Simulation summary

According to r2SCAN meta-GGA, La2ZnIrO6 [P21/c] has a volumetric mass density of 8.32 g/cc and an E_coh of 5.83 eV per atom.
According to r2SCAN meta-GGA, RbAg2F7 [C2/c, no. 15] (treated as non-magnetic) has a volumetric mass density of 4.36 g/cc and an E_coh of 2.88 eV per atom.
At the r²SCAN+D4 level, mercury telluride [Pnma, no. 62] shows a volumetric mass density of 8.14 g/cc and a ΔE vs. competing phases of 80 meV/atom. When HgTe (F-43m) is measured, the density is 8.17 g/cm³.
At the r²SCAN+rVV10 level, LiMnP [P4/nmm, no. 129] shows a volumetric mass density of 3.30 g/cc, a ΔE vs. competing phases of -74 meV/atom and an E_coh of 3.63 eV per atom. Experimentally, it has a density of 3.05 g/cm³ (LiMnP type, measured density).
According to r²SCAN+rVV10, Th(PO4)I [P21/c] has a volumetric mass density of 5.54 g/cc, a ΔE vs. competing phases of -18 meV/atom and an E_coh of 6.15 eV per atom.
At the DFT (PBE) level, K2Mn3S4 [Ibam, no. 72] shows a volumetric mass density of 3.00 g/cc, a ΔE vs. competing phases of -85 meV/atom and an E_coh of 3.80 eV per atom. Experiment gives K2Mn3S4 (orthorhombic) a density of 2.83 g/cm³ (single crystal, X-ray).
At the r²SCAN+rVV10 level, Cs2LiScI6 [P-3m1, no. 164] shows a volumetric mass density of 4.52 g/cc, a ΔE vs. competing phases of -13 meV/atom and an E_coh of 3.22 eV per atom.
According to r²SCAN+U, Sr2Fe4Cr2O11 [C2] has a volumetric mass density of 4.45 g/cc and a ΔE vs. competing phases of 31 meV/atom.
According to r2SCAN meta-GGA, CsPb3O6 [P-31m, no. 162] has a volumetric mass density of 6.27 g/cc, a ΔE vs. competing phases of 37 meV/atom, an E_coh of 3.70 eV per atom and a DOS(EF) of 0.13 per eV per atom.
According to DFT (PBE), ScGa2 [P6/mmm, no. 191] has a volumetric mass density of 5.71 g/cc, a ΔE vs. competing phases of 19 meV/atom, an E_coh of 3.67 eV per atom and a DOS(EF) of 0.44 per eV per atom.
At the r²SCAN+rVV10 level, beta-gallium(III) selenide [Cc, no. 9] shows a volumetric mass density of 5.08 g/cc, a ΔE vs. competing phases of -25 meV/atom and an E_coh of 3.53 eV per atom. As measured, Ga2Se3 (phase not stated) has a cohesive energy of 3.37 eV per atom (heats of formation).
According to r²SCAN+rVV10, NbWO5Cl [P21] has a volumetric mass density of 5.07 g/cc, a ΔE vs. competing phases of 18 meV/atom and an E_coh of 6.26 eV per atom.
According to r²SCAN+U, NiIrO4 [I41md, no. 109] has a volumetric mass density of 8.63 g/cc and a DOS(EF) of 0.37 per eV per atom.
According to r2SCAN meta-GGA, Li10Ca3O5(BO3)2 [C2/m, no. 12] has a volumetric mass density of 2.50 g/cc, a ΔE vs. competing phases of 52 meV/atom and an E_coh of 4.98 eV per atom.
At the r2SCAN meta-GGA level, Lu3YAl4O12 [Pm] shows a volumetric mass density of 7.60 g/cc, a ΔE vs. competing phases of 9 meV/atom and an E_coh of 6.89 eV per atom.
According to r2SCAN meta-GGA, Ca2MnGe2 [C2/m, no. 12] has a volumetric mass density of 4.14 g/cc, a ΔE vs. competing phases of 50 meV/atom, an E_coh of 3.66 eV per atom and a DOS(EF) of 0.24 per eV per atom.
According to r²SCAN+rVV10, LiAuSe4 [P21/m] has a volumetric mass density of 6.21 g/cc, a ΔE vs. competing phases of -3 meV/atom and an E_coh of 3.09 eV per atom.
According to r2SCAN meta-GGA, Ag2NiF6 [P21/c] has a volumetric mass density of 5.36 g/cc, a ΔE vs. competing phases of 23 meV/atom, an E_coh of 3.35 eV per atom and a DOS(EF) of 0.15 per eV per atom.
At the r2SCAN meta-GGA level, La2Pt [I4/mcm, no. 140] (treated as non-magnetic) shows a volumetric mass density of 8.86 g/cc, an E_coh of 5.32 eV per atom and a DOS(EF) of 1.007 per eV per atom.
At the r²SCAN+D4 level, P2Br3Cl4 [R3] shows a volumetric mass density of 2.62 g/cc and a ΔE vs. competing phases of 57 meV/atom.
According to r2SCAN meta-GGA, KLaMgMoO6 [F-43m, no. 216] has a volumetric mass density of 5.35 g/cc and an E_coh of 5.66 eV per atom.
At the r2SCAN meta-GGA level, TmRu3Si2 [P6/mmm, no. 191] shows a volumetric mass density of 9.28 g/cc, a ΔE vs. competing phases of 117 meV/atom and a DOS(EF) of 0.63 per eV per atom.
At the r2SCAN meta-GGA level, Mg5SnTe3 [R3m, no. 160] shows a volumetric mass density of 3.64 g/cc, a ΔE vs. competing phases of 43 meV/atom and an E_coh of 2.82 eV per atom.
At the r²SCAN+U level, Cr2Si4O11 [P1, no. 1] shows a volumetric mass density of 3.02 g/cc and a ΔE vs. competing phases of 27 meV/atom.